formula  space group  case  theory  remark  result  experimental value
Al(557) surface  Fm3̄m  off-cut from (111), not reconstructed  DFT-PBEsol  not checked against measurements  E_surf 1.06 J/m²  Al (fcc, Fm-3m): mean surface energy = 1.169 J/m² (polycrystal, ultrasonic measurement)
Sn-substitutional In in freestanding ML 1T-SnSe₂  -  -  r2SCAN+rVV10  -  ground-state charge for electron chemical potential at midgap -1 e  -
wurtzite AlN  P6₃mc  O–vacancy complex (ON–VN), charge -1, spin 1/2, about Cs symmetry, nucleus: Al with 4 N at 1.86 to 1.90 Å, 5.2 Å from the atom with the most spin, mean of 2 alike  DD-PBE0 on HSE06 geometries  the sign means little, as η is near 1  ²⁷Al C_Q 2.38 MHz  -
ScAl₃  Pm3̄m  interstitial Cl diffusion  r2SCAN + harmonic transition-state theory  not checked against measurements; most of the impurity would be trapped at vacancies, so a measured diffusivity would be lower  log10 of the diffusion coefficient in m²/s at 100 °C -14.1; log10 of the diffusion coefficient in m²/s at 400 °C -11.1; log10 of the diffusion coefficient in m²/s at 800 °C -9.7; diffusion E_a (local Arrhenius slope, 400 °C) 0.50 eV; log₁₀[D₀/(m² s⁻¹)] at 400 °C -7.3  -
gas-phase reaction [Zr(nPr)4]2 → 2 Zr(nPr)4  -  -  a collision-limit estimate on r2SCAN-D4//PBE0-D3(BJ)  not checked against measurements; at the collision or kT/h limit  log₁₀ of the upper-bound high-pressure-limit rate coefficient in s⁻¹ at 200 °C 13.0  -
amorphous SiO2 with 4.1 OH per nm²  -  reaction O-SiCl3* + H2O → O-SiCl2(OH)* + HCl (co-reactant's ligand exchange; following O-H* + SiCl4 → O-SiCl3* + HCl; the grafted Si is bonded to one O of the surface), 1.45 nm² cell  RPBE//r2SCAN+rVV10  not checked against measurements; one patch of a glass that a learned potential made  adsorption energy before reaction (negative if bound) -0.30 eV; net reaction energy including product desorption, from separated reactants to separated products -0.07 eV; reaction energy at the most stable site found, from separated reactants to separated products -0.24 eV; pre-desorption reaction energy, from separated reactants to adsorbed products -0.10 eV; energy required to desorb the gaseous product 0.03 eV  -
clean tungsten (110) surface  -  reaction Mo(cht)(CO)3 → Mo(cht)(CO)3* (between the inhibitors; Mo(cht)(CO)3 = tricarbonyl(cycloheptatriene)molybdenum) at a full inhibitor layer of 3-hexyne (bound by hexyne → C6H9* + ½ H2; 3.4 per nm²), less one molecule per cell,, supercell area of 1.48 nm²  r2SCAN+rVV10  not checked against measurements  reaction energy with the products still adsorbed, referenced to the separated reactants -3.59 eV  -
a-Si₂N₂O surface with 1.7 NH₂ nm⁻², 3.4 OH nm⁻² and 3.4 NH nm⁻²  -  reaction N-H* + PH2(tBu) → N-PH2* + isobutane (PH2(tBu) = (tert-butyl)phosphine), 10 Pa gas pressure, 1.18 nm² cell  transition-state theory on ωB97M-V//r2SCAN+rVV10  r2SCAN+rVV10 missed its lab check on sticking probabilities; its edge-sharing tetrahedra may be unusually reactive; one patch of a glass that a learned potential made; the slab has a lower form; with estimated vibrations  common logarithm of the net per-site reaction rate in s⁻¹ at 150 °C, competition from other reactions ignored -34.2; common logarithm of the net per-site reaction rate in s⁻¹ at 250 °C, competition from other reactions ignored -27.8; common logarithm of the net per-site reaction rate in s⁻¹ at 350 °C, competition from other reactions ignored -23.4; common logarithm of the net per-site reaction rate in s⁻¹ at 450 °C, competition from other reactions ignored -20.2  -